Simulation summary

Crystal & Symmetry & Functional & Result \\
\hline
Ti₃Ni₂Si₃ & Cmcm, No. 63 & DFT (r2SCAN) & elastic modulus c44 102 GPa; elastic modulus c55 112 GPa; elastic modulus c66 114 GPa \\
CuGaSn & R-3m, No. 166 & DFT (r2SCAN) & elastic modulus c11 113 GPa; elastic modulus c12 62.7 GPa; elastic modulus c13 63.0 GPa; elastic modulus c33 109 GPa; elastic modulus c44 21.7 GPa; elastic modulus c14 -1.5 GPa \\
GaTiF₆ & P-1, No. 2 & r2SCAN+U & elastic modulus c11 64.7 GPa; elastic modulus c12 -20.3 GPa; elastic modulus c13 25.0 GPa; elastic modulus c22 69.4 GPa; elastic modulus c23 34.3 GPa; elastic modulus c33 112 GPa \\
perovskite CrPuO₃ & - & r2SCAN+U & elastic modulus c11 274 GPa; elastic modulus c12 122 GPa; elastic modulus c13 147 GPa; elastic modulus c22 367 GPa; elastic modulus c23 141 GPa; elastic modulus c33 312 GPa \\
SrMgAu₂Si & I-4m2, No. 119 & DFT (r2SCAN) & elastic modulus c11 113 GPa; elastic modulus c12 47.7 GPa; elastic modulus c13 64.1 GPa; elastic modulus c33 95.8 GPa; elastic modulus c44 28.8 GPa; elastic modulus c66 17.6 GPa \\
Ba₃Si₂As₄ & C2/c, No. 15 & r2SCAN+rVV10 & elastic modulus c44 16.7 GPa; elastic modulus c55 18.7 GPa; elastic modulus c66 41.6 GPa; elastic modulus c15 1.8 GPa; elastic modulus c25 -2.3 GPa; elastic modulus c35 5.5 GPa \\
NaVO₂ & C2/m, No. 12 & r2SCAN+U & elastic modulus c44 69.5 GPa; elastic modulus c55 73.1 GPa; elastic modulus c66 88.5 GPa; elastic modulus c15 -6.1 GPa; elastic modulus c25 11.4 GPa; elastic modulus c35 3.5 GPa \\
In₂Cr₃F₈ & P-1, No. 2 & r2SCAN+U+rVV10 & elastic modulus c44 11.4 GPa; elastic modulus c55 4.7 GPa; elastic modulus c66 16.6 GPa; elastic modulus c14 2.6 GPa; elastic modulus c15 2.3 GPa; elastic modulus c16 -6.8 GPa \\